{"formula": "Ni3Pt13Cu2", "sg": "Cmmm", "xc": "r2SCAN meta-GGA", "calculated band gap [eV]": 0.00}
{"formula": "rhombohedral WMo2C2O2", "sg": "R-3m, #166", "xc": "GGA-PBEsol", "calculated band gap [eV]": 0.00}
{"formula": "tetragonal MgPdCd2", "sg": "I4/mmm, #139", "xc": "r2SCAN meta-GGA", "calculated band gap [eV]": 0.00}
{"formula": "Al2S3", "sg": "R-3c", "xc": "HSE06 hybrid DFT", "calculated band gap [eV]": 3.38, "observed": "Al2S3 (wurtzite): band gap = 4.1 eV (298 K)"}